α-cristobalite SiO2(101) with 4.9 single silanols per nm², reaction O-GaEt2* + H → O-GaEt(CH2CH2)* + H2 (hydrogen abstraction by a radical; following O-H* + GaEt3 → O-GaEt2* + C2H6; the grafted Ga is bonded to one O and one OH of the surface), 1.63 nm² cell / rev-vdW-DF2//r²SCAN+rVV10 (remark: not checked against measurements; no other adsorption site was searched) / adsorption energy E_ads of the reactant (negative = exothermic) -0.02 eV